According to HSE06 on r2SCAN geometries, Mo_i at the 90° Shockley partial in Si (elemental silicon) (Fd-3m, cubic) (Burgers vector 1/6⟨112⟩, line along ⟨110⟩, glide plane (111), core structure: glide set, with the double-period reconstruction, one defect per 15.4 Å of line) (remark: the same calculation in r2SCAN missed its lab check) has a segregation energy to the dislocation for charge state 0, sign chosen so that positive means attraction of 0.37 eV and a segregation energy to the dislocation for charge state +1, sign chosen so that positive means attraction of 0.37 eV.
At the dielectric-dependent r2SCAN hybrid on r2SCAN geometries level, Sn substituting for Si at the 90° Si-core basal Shockley partial in SiC (carborundum) (P6_3mc, hexagonal) (4H polytype, Burgers vector 1/3⟨1-100⟩, line along ⟨11-20⟩, glide plane (0001), core structure: glide set, with the double-period reconstruction, one defect per 12.3 Å of line) (remark: the same calculation in r2SCAN missed its lab check in Si) shows a segregation energy to the dislocation for charge state 0, sign chosen so that positive means attraction of 0.97 eV.